Compound & Space group & Theory & Mean Al-site bond distance (CN = 3) [Å] \\
\hline
AlMgNaO3 & C2/c & r2SCAN meta-GGA & 1.701 \\